Computed values

1. 1T-SnSe2, Rh on the Sn site (RhSn), 1 in 9: r²SCAN+D3(BJ)+SOC (remark: doubtful: it includes the strain energy of another functional's geometry) substitution energy 0.0 eV
2. M-type GdTaO4 (C2/c), F substituting for O (4-fold site), 1 in 16: SevenNet-l3i5 (machine-learned potential) substitution energy 1.0 eV
3. Ga4P2AsSb (Pm), Sn substituting for As, 1 in 4: HSE06 (remark: doubtful) substitution energy 1.8 eV
4. ZnInAlTe4 (I-4), Tl substituting for In, 1 in 8: SevenNet-l3i5+D3(BJ) (machine-learned potential) substitution energy 0.6 eV
5. HfTi4NbN6 (P4/mmm), Mn substituting for Ti (site 2 of 2), 1 in 16: MS-PBEl (remark: doubtful: it includes the strain energy of another functional's geometry) substitution energy 3.3 eV
6. Au2Pd9Cr (P4/mmm), In on the Au site (InAu), 1 in 4: r2SCAN (remark: not the ground state; doubtful) substitution energy -1.6 eV
7. fergusonite NbYO4 (C2/c), In on the Y site (InY), 1 in 4: OFR2 (remark: doubtful: it includes the strain energy of another functional's geometry) substitution energy 6.0 eV
8. PbZrSr2O6 (P21/c), La on the Zr site (LaZr), 1 in 4: PBEsol substitution energy 3.8 eV
9. Y8AsP3Te4 (R-3m), La on the Y site (LaY) (next to 1 As, 2 P and 3 Te), 1 in 16: HSE06 substitution energy -0.1 eV
10. Cr4GeC2P (P-6m2), Se on the P site (SeP), 1 in 4: MACE-MPA-0 (machine-learned potential) substitution energy 0.8 eV
11. RuCaO3 (P6322), In on the Ca site (InCa), 1 in 6: MS-PBEl (remark: doubtful: it includes the strain energy of another functional's geometry) substitution energy 3.8 eV
12. L12-ordered Pt3Co, Ti on the Co site (TiCo), 1 in 8: PBEsol substitution energy -3.2 eV
13. M-type LuTaO4 (C2/c), Ru substituting for Lu, 1 in 4: PBEsol substitution energy 9.6 eV
14. Zn2SiO4-V, Se on the O site (SeO) (site 1 of 4), 1 in 16: r2SCAN substitution energy 5.9 eV
15. PdSe2 (Pa-3), Ta on the Pd site (TaPd), 1 in 8: WC (remark: doubtful: it includes the strain energy of another functional's geometry) substitution energy -0.5 eV
16. Ni3GeS2Se2 (C2), Cu substituting for Ni (site 2 of 2), 1 in 12: r2SCAN substitution energy 0.0 eV
17. In4Mg9 (I4/m), Au on the Mg site (AuMg) (site 3 of 3), 1 in 27: optB88-vdW (remark: doubtful: it includes the strain energy of another functional's geometry) substitution energy -0.7 eV
18. PdNb2Si2 (P4/mbm), Hf on the Nb site (HfNb), 1 in 12: OFR2 (remark: doubtful: it includes the strain energy of another functional's geometry) substitution energy -0.6 eV
19. GaZr4Ge7 (C2), Pb on the Ga site (PbGa), 1 in 4: LDA (remark: doubtful: it includes the strain energy of another functional's geometry) substitution energy 1.1 eV
20. FeTa4P (P4/mcc), Nb on the Ta site (NbTa), 1 in 16: PBEsol substitution energy 0.0 eV
21. ordered Pb4SnSe2.5Te2.5 (P1), Sb on the Te site (SbTe) (site 2 of 5), 1 in 10: r2SCAN (remark: doubtful: it includes the strain energy of another functional's geometry) substitution energy 1.4 eV
22. WBa2O3F4 (Cc), Se on the O site (SeO) (site 3 of 3), 1 in 12: HSE06 substitution energy 4.7 eV
23. AlTa2Zr2C3 (P3m1), B on the C site (BC) (site 4 of 6), 1 in 24: MACE-MPA-0 (machine-learned potential) substitution energy 0.7 eV
24. SiGe (P-4m2), Bi substituting for Ge (next to 4 Si), 1 in 32: r2SCAN (remark: doubtful) substitution energy 1.6 eV
25. SrNiCuZn (R3m), Pt substituting for Ni, 1 in 8: optB88-vdW (remark: doubtful: it includes the strain energy of another functional's geometry) substitution energy -1.2 eV
26. ZrSeTe (Cm), Sb on the Te site (SbTe) (site 1 of 4), 1 in 12: r²SCAN+D3(BJ) substitution energy 1.6 eV
27. NiFe2Hf3 (P4/mmm), Co on the Ni site (CoNi), 1 in 4: SevenNet-l3i5 (machine-learned potential) substitution energy -0.1 eV
28. GaIn5P5As (Cm), S on the P site (SP) (site 5 of 5), 1 in 15: HSE06 (remark: doubtful) substitution energy 0.5 eV
29. ordered W0.5Mo0.5S0.25Te1.75 (P3m1), Nb on the W site (NbW) (next to 6 Te), 1 in 6: MACE-MPA-0 (machine-learned potential) (remark: doubtful: it includes the strain energy of another functional's geometry) substitution energy -1.0 eV
30. Y6MoO12 (R-3), Se substituting for O (next to 4 Y), 1 in 36: HSE06 (remark: doubtful: the cell isn't fully relaxed) substitution energy 5.7 eV
31. SnZn8Au6 (R-3), Co on the Zn site (CoZn) (6-fold site), 1 in 16: PET-OMat-S (machine-learned potential) substitution energy 1.6 eV
32. AlSBr (C2/m), Cd substituting for Al, 1 in 12: r²SCAN+D3(BJ) substitution energy 2.9 eV